Q: What does HSE06 hybrid DFT give for kermesite (Sb2OS2)?
A: The theoretical least direct gap is 1.98 eV.

Task: estimate the HSE06 hybrid DFT result for ordered Cd0.5Zn0.5Te (I-42d, #122).
Answer: theoretical least direct gap 1.81 eV

Task: estimate the HSE06 hybrid DFT result for rhombohedral perovskite PrAlO3 (remark: 4f levels left out).
Answer: theoretical least direct gap 5.61 eV

Task: estimate the r²SCANh result for BaInI2Cl (P-6m2, #187).
Answer: theoretical least direct gap 3.64 eV, density 4.36 g/cm³ and energy above competing phases 109 meV/atom